Computed values

Ta4NbC5 (space group C2/m) | PET-OMAD-S (machine-learned potential) | lowest q = 0 optical phonon frequency ν_opt (minus sign if imaginary): 87.43 cm^-1
HfMoO5 (space group C2/m), -2.4% uniaxial strain along [100] | PET-OMat-S (machine-learned potential) | lowest q = 0 optical phonon frequency ν_opt (minus sign if imaginary): 27.91 cm^-1
rhombohedral Zr3VC2N2 (space group R3m) | PET-OMAD-S (machine-learned potential) | lowest q = 0 optical phonon frequency ν_opt (minus sign if imaginary): 124.2 cm^-1
trigonal AlBNP (space group P3m1), +2% (0001) biaxial strain | PET-OMat-S (machine-learned potential) | lowest q = 0 optical phonon frequency ν_opt (minus sign if imaginary): 171.1 cm^-1
rhombohedral MoSTe (space group R3m), -2.4% (0001) biaxial strain | r2SCAN+D3(BJ) | lowest q = 0 optical phonon frequency ν_opt (minus sign if imaginary): 165.2 cm^-1
tetragonal BaBi2Pb (space group P4/mmm) | PET-OMat-S (machine-learned potential) | lowest q = 0 optical phonon frequency ν_opt (minus sign if imaginary): -28.11 cm^-1
BAs, sheet | r2SCAN | lowest q = 0 optical phonon frequency ν_opt (minus sign if imaginary): 198.0 cm^-1
tetragonal SbGa2AlN4 (space group P-42m) | PBEsol | lowest q = 0 optical phonon frequency ν_opt (minus sign if imaginary): 99.94 cm^-1